DFT results

Crystal & System & Functional & Remark & ⁶⁷Zn quadrupolar coupling constant C_Q [MHz] \\
\hline
amorphous InGaZnO4 generated with a cooling rate of 270 K/ps & Zn atom (bonded to 5 O; to 4 O without the defect; 2.97 Å from the defect) at interstitial H (charge -1; as H on metal; nearest metals Zn at 1.7 Å, Zn at 1.7 Å, Zn at 2.4 Å, Zn at 2.5 Å and Zn at 3.0 Å) & HSE06 on r2SCAN geometries & such values missed their lab check; a learned potential made the glass; usually not the lowest form at this charge; the sign means little, as η is near 1 & -26.0 \\